Simulation summary

## Cl* on Ta(110), 1.6 Cl atoms/nm², most stable site
rev-vdW-DF2 results
remark: this method missed its lab check on pure metals
E_ads of Cl vs. HCl(g) − ½ H₂(g), negative if exothermic: -2.52 eV

## atomic O on the Ru(10-11) surface, 1.5 O atoms/nm², most stable site
r2SCAN+rVV10 on rescaled rev-vdW-DF2 geometries results
remark: the same calculation in rev-vdW-DF2 missed its lab check on pure metals
energy of adsorption per O atom from H₂O gas with release of H₂ gas (negative for an exothermic process): -0.70 eV